First-principles data

formula; space group; case; method; result; experiment
Ni7O8; Fm-3m; -; r2SCAN+U; crystal density 6.27 g/cm³; -
I7Cl; P1; -; r2SCAN+D4; heat of formation -0.04 eV/atom; -
CdThBr6; P-31c; -; DD-r2SCANH with spin-orbit coupling; calculated VBM–CBM gap 5.91 eV; -
Y3Sr2K3Se8; Pm; -; r2SCAN+rVV10; atomic volume 29.1 Å3/atom; -
ZnFeAs; P4/nmm; -; r²SCAN; magnetic moment 0.00 Bohr magnetons per atom; -
V2BS; P6_3/mmc; -; GGA-PBE; atomic volume 11.6 Å3/atom; -
In2Cu8S9; P-3m1; -; r²SCAN; magnetic moment 0.00 Bohr magnetons per atom; -
Mn2ScNbO6; R3; -; r2SCAN+U; smaller of the donor d-orbital contribution to the VBM and the acceptor d-orbital contribution to the CBM 50 %; -
Mn7Ti6H3; R32; -; r²SCAN; atomic volume 12.5 Å3/atom; -
SnTl2Cl6; Fm-3m; -; r2SCAN+rVV10; "crystal density 5.11 g/cm³; cohesive energy 3.09 eV/atom"; -
Os2Na2O9; R-3; -; r²SCAN; atomic volume 14.9 Å3/atom; -
ZnK2P2; Cmc2_1; -; r²SCAN; "crystal density 2.71 g/cm³; decomposition energy (negative if stable) 58 meV/atom; cohesive energy 2.51 eV/atom"; -
Co2O3; R-3; -; r2SCAN+U; heat of formation -1.09 eV/atom; -
NdLiS2; R-3m; -; r²SCAN; "crystal density 4.03 g/cm³; decomposition energy (negative if stable) 17 meV/atom"; -
EuNaBO3; C2/m; -; HSE; E_g (HSE06) 2.30 eV; -
TcO3F; P2_1/c; -; GGA-PBE; heat of formation -1.51 eV/atom; -
AlOs; P4/nmm; -; r²SCAN; "crystal density 13.01 g/cm³; cohesive energy 6.07 eV/atom; DOS at the Fermi level 0.71 per eV per atom"; AlOs (Pm-3m): density 13.288 g/cm³ (X-ray)
Ba3Ag2AuBi3; P-62m; no spin; r²SCAN; heat of formation -0.84 eV/atom; -
CoLi2SiO4; Pm; -; r2SCAN+U; calculated minimum direct band gap 3.92 eV; -
NaBF4; P6_222; -; r²SCAN; magnetic moment 0.00 Bohr magnetons per atom; -
ThPbF6; P321; -; r2SCAN+rVV10; magnetic moment 0.00 Bohr magnetons per atom; -
SrAg4Sb2; R-3m; -; GGA-PBE; calculated VBM–CBM gap 0.00 eV; -
Cr2CaTe4; Imma; -; r²SCAN; calculated VBM–CBM gap 0.00 eV; -
Ta2PbRb2O7; I4/mmm; -; r²SCAN; "crystal density 7.78 g/cm³; decomposition energy (negative if stable) -3 meV/atom; cohesive energy 5.93 eV/atom"; -